Simulation summary

Calculations on Pt2Si in P-62m with r2SCAN meta-GGA yield a density of 15.90 g cm⁻³, an energy above the convex hull of competing phases of 122 meV/atom, a cohesion energy of 5.99 eV atom⁻¹ and an electronic DOS g(EF) of 0.18 per eV per atom. When Pt2Si (P-62m) is measured, the density is 16.271 g/cm³ (β, Fe2P type, X-ray density).
Calculations on GaO in No. 139 with r2SCAN meta-GGA yield a density of 5.22 g cm⁻³ and an energy above the convex hull of competing phases of 85 meV/atom.